Simulation summary

With r²SCAN, we obtain for monolayer GeSe (SnS type) (at -4% biaxial strain, in a form that is relaxed from a start with the two planes slid opposite ways, and the metals close together between the chalcogens, on the polar form's lattice) (remark: not checked against measurements; the gap closes away from the polar form, so it's sensitive to the k-mesh) an energy difference ΔE relative to the polar phase of -74.69 meV per 4-atom cell.